r2SCAN gives PtAu$_{3}$Ga$_{2}$ [Cmc2$_{1}$, no. 36] a density of states at the Fermi level of 0.26 per eV per atom. r2SCAN gives ScAuGa [P-62m, no. 189] a density of states at the Fermi level of 0.22 per eV per atom. r2SCAN predicts that CaNi$_{4}$Ge [Cmmm, no. 65] has a density of states at the Fermi level of 0.56 per eV per atom. r2SCAN predicts that Rh2IrInB [P4/mmm] has a density of states at the Fermi level of 0.60 per eV per atom. r2SCAN gives Au$_{4}$In$_{3}$Sn$_{3}$ [P3m1, no. 156] a density of states at the Fermi level of 0.33 per eV per atom. r2SCAN gives Ca$_{2}$AuZn$_{3}$Al$_{4}$ [P-4m2, no. 115] a density of states at the Fermi level of 0.35 per eV per atom. r2SCAN predicts that ScCo6Ge4Si2 [P6/mmm] has a density of states at the Fermi level of 0.36 per eV per atom. r2SCAN gives SrRh$_{6}$Si$_{3}$As [P-6m2, no. 187] a density of states at the Fermi level of 0.32 per eV per atom. r2SCAN predicts that AgNiTiS$_{3}$ [P2$_{1}$/m, no. 11] has a density of states at the Fermi level of 0.45 per eV per atom. r2SCAN gives Cu$_{3}$Pd$_{4}$O$_{12}$ [Im-3, no. 204] a density of states at the Fermi level of 0.38 per eV per atom. r2SCAN+rVV10 predicts that CaLa$_{5}$Te$_{8}$ [I-4, no. 82] has a density of states at the Fermi level of 0.57 per eV per atom. r2SCAN gives Y$_{3}$Au$_{7}$Ge$_{4}$ [C2/m, no. 12] a density of states at the Fermi level of 0.25 per eV per atom.